First-principles data

compound  symmetry  case  method  remark  result
GaAs  -  -  an optimally tuned hybrid (PBE-based, with a spin-orbit correction)  -  calculated difference between the minimum direct gap and the fundamental gap with the optimally tuned hybrid functional 0.00 eV
ZnB2Se4  I-42m  (102) surface  r²SCAN+rVV10  -  specific surface energy 0.4 J m⁻²
cubic AgTe3(211) surface  Im-3m  -  r²SCAN+rVV10  -  WF 4.8 eV
cubic NiBeP  F-43m  -  r2SCAN  -  calculated density 4.87 g/cm3; cohesive energy 4.39 eV/atom; Fermi-level density of states 0.323 per eV per atom
Sc2CO  R-3m  -  r2SCAN  -  calculated density 4.09 g/cm3; energy above the lowest-energy combination of other phases 20 meV per atom; cohesive energy 6.75 eV/atom; Fermi-level density of states 0.02 per eV per atom
rhombohedral Hg3SnO2F6  R-3m  -  B3LYP  -  calculated bandgap 2.3 eV
rhombohedral PbBiNiNbO6  R3  -  r²SCAN+U  -  ΔHf -1.9 eV/atom
rhombohedral AlRe3O12(10-11) surface  R3m  -  r2SCAN  may be polar  specific surface energy 0.3 J m⁻²
orthorhombic Cd2GaF7  Pnma  -  r2SCAN  -  calculated density 5.48 g/cm3; energy above the lowest-energy combination of other phases 14 meV per atom; cohesive energy 3.76 eV/atom
orthorhombic Li2Cu7V3Te12  Cmm2  temperature: 300  r²SCAN+rVV10  -  c-axis κ_lat at 300 K from first-principles Boltzmann transport (r²SCAN) 0.66 W m-1 K-1
orthorhombic VF2  Pnma  temperature: 300  r²SCAN+U  -  4-phonon to total scattering rate ratio τ_4ph⁻¹/τ_tot⁻¹ for heat-carrying modes (phonon BTE, r2SCAN+U, 300 K) 11.0 %; phonon mean free path at 50% cumulative lattice thermal conductivity at 300 K (BTE, r2SCAN+U) 26.4 nm
rhombohedral RhPt(0001) surface  R-3m  -  r2SCAN  -  specific surface energy 2.0 J m⁻²
triclinic Lu4Sc9Si2S11  P-1  wavelength: 555, thickness: 200  r2SCAN  -  CIELAB a* -3; b* (yellowness/blueness) -11; C* (CIE L*C*h) 12; fraction of incident solar radiation absorbed by a flat surface 44 %; daylight transmittance at a film thickness of 200 nm 1 %; bandwidth of hyperbolic dispersion 0.00 eV
MgHf2CoNi2Sb3  I-4m2  -  r2SCAN  -  bulk modulus B 125 GPa
InAsTe  Pnma  (001) surface  r²SCAN+rVV10  -  ionization potential 5.3 eV
tetragonal BeP2  P4_12_12  -  r2SCAN  -  calculated bandgap 1.5 eV